Calculated properties

Task: estimate the DFT (PBE) result for tetragonal Sn<sub>3</sub>C<sub>2</sub>Ge (space group I-4m2).
Answer: mean atomic volume 20.3 A^3/atom